| Compound | Space group | Theory | Remark | ΔE_mix vs. Fm-3m PdAl2 and Fm-3m PtAl2 [meV per atom] |
|---|---|---|---|---|
| cubic Pd3PtAl8 | Pm-3m, No. 221 | HSE06 | doubtful: it includes the strain energy of another functional's geometry | 2.218 |